Calculated properties

With DFT (PBEsol), we obtain for cubic TiNb3C4 (Pm-3m, No. 221) (remark: doubtful) an energy of mixing ΔE_mix (reference states: TiC and NbC, both in space group Fm-3m) of -29.30 meV per atom. With r2SCAN meta-GGA, we obtain for TiNbC2 (P4/mmm) (remark: doubtful: it includes the strain energy of another functional's geometry) an energy of mixing ΔE_mix (reference states: TiC and NbC, both in space group Fm-3m) of -34.75 meV per atom.